DFT results

## TiN (space group Fm-3m), cleavage through a sheet of interstitial O in the (100) plane, 2.79 O per nm² or 1 per 4 primitive cells of the plane, neutral cell, cut between atomic planes 2.12 Å apart, with Ti and N outermost on both sides
PBEsol on rescaled r2SCAN geometries results
remark: not checked against measurements
change in the rigid work of separation per O atom (from the pure crystal's): -2.37 eV
peak traction (in rigid separation, estimated at r2SCAN's peak opening): 19.0 GPa
relative change in the peak traction (from the pure crystal's, estimated at r2SCAN's peak opening): -43.3 %